Compound  System  Functional  Remark  Result
amorphous SiO2 surface with OH at an areal density of 4.1 nm⁻²  surface O atom (bonded to Si, and to Hf of the adsorbate; level with the adsorbate-free surface's top heavy atom) beside the adsorbed product of the step (O)2HfCl2* + H2O → (O)2HfCl(OH)* + HCl (earlier: HfCl4 binds at O-H and loses Cl as HCl, then the grafted group loses Cl as HCl to another O-H), coverage 0.69 per nm²  PBEsol ΔSCF on r²SCAN+rVV10 geometries  its lab check passed, but had no case like this; one small patch, and a learned potential made the glass; the surface is metastable, as it has a lower form; the product may have lower forms  binding energy E_b of the oxygen 1s level with respect to the vacuum level of the surface without adsorbates (calibrated to one measured line) 537.40 eV; ΔBE(O 1s) vs. the substrate peak -0.76 eV
Sb-doped polar orthorhombic ZrO2 (Pca2₁) with Sb on 6.25% of cation sites and charge-compensating vacancies on 1.56% of O sites  stress-free, one quasi-random Zr30Sb2O63 cell, uniform polarization reversal through the tetragonal structure  r²SCAN+rVV10  -  transition-state volume per cation 34.34 Å3; calculated band gap (at the transition state) 2.80 eV
InGaZnO4 (amorphous, low density, 5.53 g/cm³)  O atom (bonded to 3 In; 3.19 Å from the defect) at an O vacancy holding two H (charge 0; as two H on metals; the missing O was bonded to 2 In and 2 Zn; nearest metals In at 2.0 Å, Zn at 2.2 Å, In at 2.3 Å, Zn at 2.5 Å and Zn at 3.5 Å)  r2SCAN  not checked against measurements; a learned potential made the glass; with the core hole its sign may differ  O 1s binding energy shift in the initial-state approximation, relative to the O mean in the pristine film -0.57 eV; initial-state contribution to the O 1s binding energy shift, referenced to the same atom with no defect present 0.04 eV
anatase TiO2 co-doped with 2 Sc on Ti and 2 F on O sites per 8 formula units  lowest arrangement found, stress-free, space group C2/m, the ideal anatase cell's axes a ≤ b, single domain at 0 K and fixed strain  r²SCAN+rVV10 with its own Born charges and ε∞  this method missed its lab check  static k-value in the a direction 37.3; static ε_r along b 39.6; static dielectric tensor component ε_cc 16.9